{"compound": "α-AlF₃(011̄2) at its sixfold-coordinated site", "system": "top Al atom (originally bonded to 6 F) carrying 2 NMe2 (the surface has 2 F fewer), 1.92 nm² cell", "method": "r²SCAN+rVV10", "remark": "a state may be metastable", "q_Bader(Al) [e]": 2.59, "total net charge on the ligands (Bader) [e]": -1.51, "distance the Al atom is displaced outwards [Å]": 0.05, "d_min(Al–surface) [Å]": 1.82, "Nb(Al–surface), remaining": 4}